First-principles data

Calculations on NaAg3TiTe4 (P-43m) with PBEsol yield a me* of 1.49 mₑ.
Calculations on Zn2SSe (R3m) (at 4.5 GPa) with PBEsol+D3 yield a me* of 0.14 mₑ.
With r2SCAN, we obtain for HgGa2SSe3 (P1) a me* of 0.16 mₑ.
With PBEsol, we obtain for CsGeO6Br (P312) (remark: doubtful: two programs disagree under PBEsol) a me* of 0.70 mₑ.
With r²SCAN+D3(BJ), we obtain for P8S9 (R-3m) a me* of 0.91 mₑ.
With HSE06+D3(BJ), we obtain for CdSn3O4 (I4mm) a me* of 0.63 mₑ.
With r²SCAN+D3(BJ), we obtain for InGa3AsSb3 (Amm2) (remark: doubtful: the gap is so narrow that the bands may be inverted) a me* of 0.02 mₑ.
Calculations on HfTiNi2Si2 (R3m) (-1% biaxial strain in the (0001) plane) with HSE06 yield a me* of 0.57 mₑ.